Simulation summary

*CH3CH2I → *CH2CH2I + *H on Ru(0001) predosed with oxygen to 9.8 atoms nm⁻² (A = 1.02 nm²) was studied in rev-vdW-DF2 (remark: the barrier may be too high, as the path starts above the reactants' lowest state), where its C-H distance in the transition state (breaking bond) equals 1.59 Å, its magnitude of the transition state's imaginary frequency (rigid slab) equals 882 cm-1, its net Bader charge on the adsorbate in the transition state equals 0.15 e and its zero-point correction to the forward barrier equals -0.15 eV.